According to DFT-r2SCAN, bcc Mo has a G of 127 GPa and a Young's modulus of elasticity of 330 GPa. In the lab, Mo (Im-3m) shows a shear modulus of 122 GPa (298 K) and a Young's modulus of 343 GPa (single crystal or bulk).
According to DFT-HSE06, monoclinic ordered In0.75Ga0.25S (Pm) has a theoretical energy gap of 2.14 eV.
At the DFT-r2SCAN level, tetragonal LaAuAl3 (I4mm) shows a G of 54 GPa and a Young's modulus of elasticity of 135 GPa.
At the DFT-r2SCAN level, trigonal Li2ZnS2 (P3m1) shows a formation energy of -1.26 eV/atom.
At the DFT-r2SCAN level, LiCa2NiN2 (Pmmm) (wavelength: 5000, thickness: 10) shows a minimum plasma energy over polarizations of 0.05 eV, a ratio of the second-largest to the largest principal plasma energy of 0.50, a power reflection coefficient at 5000 nm of 69 %, a −ε′/ε″ (5000 nm) of 1.96, a lightness in CIE L*a*b* colour space of 53 and a redness (a*) of 2.
At the r2SCAN+U level, Tm2Mo2O7 (P1) shows a bulk modulus of 160 GPa.
According to DFT-r2SCAN, a tetragonal CoAl5Te3O18(100) slab (P42nm) (treated as non-magnetic) has a surface energy σ of 1.72 J m-2.
At the r2SCAN+rVV10 level, orthorhombic Ba5In4Sb6 (Pmmn) shows a magnetic moment per atom of 0.00 μB/atom.
At the r2SCAN, from the optical spectrum level, Sr4TaO6 (I4/mcm) shows an intraband plasma frequency of 2.43 eV.
At the DFT-r2SCAN level, tetragonal Ba4SrO4 (I4/m) shows a minimum plasma energy over polarizations of 1.70 eV, a ratio of the second-largest to the largest principal plasma energy of 0.62, a planar-surface αs of 80 %, a T_vis (daylight, 200 nm thick film) of 10 %, a −ε′/ε″ (555 nm) of 0.00 and a power reflection coefficient at 555 nm of 15 %.
At the strained cells' stresses (r2SCAN) level, Ag2PdO3 (C2/m) shows a longitudinal elastic modulus (AMSET input) of 144 GPa.
According to DFT-r2SCAN, 9R-Si has a crystallographic density Dx of 2.31 g/cc, a formation energy with respect to competing phases of 7 meV/atom and a cohesive energy of the solid of 4.66 eV/atom. In experiments on Si (Fd-3m), the cohesive energy is 439 kJ/mol (standard atomisation enthalpy). In experiments on Si (diamond, Fd-3m), the density is 2.329 g/cm³ (300 K).
According to r2SCAN+rVV10, tetragonal ScSbTe (P4/nmm) has a G of 34 GPa and a Young's modulus of elasticity of 89 GPa.
According to r2SCAN+rVV10, tetragonal CaPbSe2 (P4/mmm) has a bulk modulus of 54 GPa.
According to DFT-r2SCAN, rhombohedral LiScS2 (R-3m) has a magnetic moment per atom of 0.00 μB/atom.
At the DFT-r2SCAN level, a monoclinic Sc3Se2S2(101) slab (C2/m) shows a work function of 3.73 eV.
At the r2SCAN+U level, orthorhombic MoO(OH) (Pmn21) shows a bulk modulus of 159 GPa.
According to r2SCAN+rVV10, orthorhombic ThTe2S (Cmcm) has a hyperbolic window width ΔE of 0.75 eV, a chroma C* of 8, a lightness in CIE L*a*b* colour space of 74, a redness (a*) of 0.00, a CIE b* of 8 and a minimum plasma energy over polarizations of 0.34 eV.
According to DFT-r2SCAN, tetragonal NdB2C (P42/mbc) has an intrinsic resistivity at 300 K of 60.2 μΩ-cm.
At the DFT-HSE06 level, orthorhombic AgMg2ScS4 (Cmmm) shows a theoretical energy gap of 2.67 eV.
At the DFT-r2SCAN level, a monoclinic Lu2W3O12(10-1) slab (Pm) shows a surface energy σ of 0.36 J m-2.
At the G₀W₀@r2SCAN (with r2SCAN's spin-orbit coupling added) level, cubic Mg2GeO4 (Fd-3m) shows a theoretical lowest direct G₀W₀ quasiparticle gap including SOC of 6.56 eV and a theoretical energy difference between the lowest direct and fundamental quasiparticle gaps (G₀W₀ including spin–orbit coupling) of 0.00 eV.
At the r2SCAN+U level, orthorhombic MnF2 (Pnma) shows a formation energy of -2.94 eV/atom. In experiments on MnF2 (P42/mnm), the formation enthalpy is -803 kJ/mol (298 K).
According to r2SCAN+rVV10, SiS2 (P42/nmc) has a magnetic moment per atom of 0.00 μB/atom.
According to r2SCAN+rVV10, hexagonal Ba3NTe (P63/mmc) has a ratio of the second-largest to the largest principal plasma energy of 1, a planar-surface αs of 70 %, a T_vis (daylight, 200 nm thick film) of 6 %, a −ε′/ε″ (555 nm) of 0.00, a power reflection coefficient at 555 nm of 21 % and a ΔR between polarizations at 555 nm of 8 points.
At the Boltzmann equation in r2SCAN level, chalcopyrite CuGaTe2 (I-42d) (temperature: 300) shows an average lattice thermal conductivity at 300 K from the Boltzmann transport equation with r2SCAN of 11.84 W/m-K, a κ_lat along the lowest-conductivity axis (T = 300 K, BTE, r²SCAN) of 11.84 W/m-K, a highest-to-lowest directional ratio of lattice thermal conductivity κl at 300 K obtained by solving the BTE with r2SCAN force constants of 1.00, a ⟨Γ/ω⟩ (phonon BTE, r2SCAN, 300 K) of 1.01 % and a fraction of the phonon thermal conductivity carried by interband tunneling at 300 K (r2SCAN BTE) of 1.31 %. When CuGaTe2 (I-42d) is measured, the thermal conductivity is 0.064 W/(cm K), or 6.4 W/(m K) (chalcopyrite).
At the DFT-r2SCAN level, triclinic Lu4Ti3O12 (P-1) shows a G of 92.6 GPa and a Young's modulus of elasticity of 239 GPa.
According to derived from Eliashberg theory (on r2SCAN's linear response, with PBEsol's spin-orbit correction), TaNbC2 (R-3m) (spin-orbit: if heavy) has a thermodynamic critical field Hc at 0 K of 149 mT.
At the r2SCAN+rVV10 level, a trigonal BeGaAsTe(11-20) slab (P3m1) shows a surface energy σ of 0.68 J m-2.
At the Boltzmann transport in two models of scattering (r2SCAN's bands fitted to HSE06's, with spin-orbit coupling) level, rhombohedral TlTe (R3m) shows a dual-sign Seebeck coefficient at 300 K of 0.0 uV/K.
At the DFT-r2SCAN level, ScGa3HO5 (C2/m) (temperature: 300) shows a r2SCAN-BTE phonon thermal conductivity at 300 K, maximised over all directions of 23.21 W/m-K, an isotope-pure κph at T = 300 K, averaged over directions (BTE, r2SCAN) of 12.29 W/m-K, a four-phonon scattering fraction for heat-carrying modes at 300 K from the Boltzmann transport equation with r2SCAN of 9.2 %, a phonon mean free path at 50% cumulative lattice thermal conductivity at 300 K (BTE, r2SCAN) of 49.3 nm, a lattice thermal conductivity along the a axis at 300 K from the Boltzmann transport equation with r2SCAN of 5.68 W/m-K and a b-axis lattice thermal conductivity at 300 K from the Boltzmann transport equation with r2SCAN of 23.21 W/m-K.
At the r2SCAN+rVV10 level, NdTe (Fm-3m) shows a ratio of the second-largest to the largest principal plasma energy of 1, a planar-surface αs of 42 %, a T_vis (daylight, 10 nm thick film) of 79 %, a −ε′/ε″ (633 nm) of 0.66, a power reflection coefficient at 633 nm of 39 % and a ΔR between polarizations at 633 nm of 0 points.